## IrCoAl2 (P4/mmm), +2% uniaxial strain along [110]
DFT-PBE results
net magnetic moment: 0.07 μB per atom